With DFT (PBEsol), we obtain for wurtzite-structure ZnO ((0001) film at 0% biaxial strain) (remark: not checked against measurements) an electromechanical coupling factor kt² of 6.9 %.

Calculations on the 1/2⟨110⟩{001} edge dislocation in boron phosphide in F-43m, cubic (Burgers vector 1/2⟨110⟩, line along ⟨110⟩, glide plane (001), core structure: 5/7 ring, dipole array with cores 15 Å apart) with DFT (r2SCAN) (remark: not checked against measurements; the crystal between the cell's cores is strongly sheared) yield a min. bond angle (P core) of 95 degrees, a largest bond angle in the P core of 126 degrees, a minimum relative change in atomic Voronoi volume at the P core, relative to bulk of -12.1 % and an upper limit of the per-atom Voronoi volume change with respect to the perfect crystal, P core of 26.9 %.